Calculated properties

With r²SCAN, we obtain for a Zn atom (bonded to 6 O; to 4 O without the defect; 2.86 Å from the defect) at interstitial H (charge -1; as H on metal; nearest metals Ga at 1.5 Å, Zn at 2.5 Å, In at 2.6 Å, Zn at 2.9 Å and In at 3.3 Å) in amorphous InGaZnO4 (cooled at 270 K/ps) (remark: such values missed their lab check; a learned potential made the glass; usually not the lowest form at this charge) a ⁶⁷Zn C_Q of 11.4 MHz and an electric-field-gradient (EFG) asymmetry η of 0.56.